DFT results

* Sr5Ta2Sb2O15 (space group P3m1, no. 156): hybrid DFT (HSE06) (remark: doubtful: the cell and its end members may not have kept one structure) mixing energy relative to Sr5Ta4O15 and Sr5Sb4O15 in the P-3m1 structure -13.46 meV per atom